DFT results

## Ga<sub>10</sub>AlInSb<sub>8</sub>As<sub>4</sub> in P1, No. 1
HSE06 results
remark: doubtful: it includes the strain energy of another functional's geometry
mixing enthalpy with respect to Cm Ga<sub>5</sub>AlSb<sub>4</sub>As<sub>2</sub> and Cm Ga<sub>5</sub>InSb<sub>4</sub>As<sub>2</sub>: -0.279 meV/atom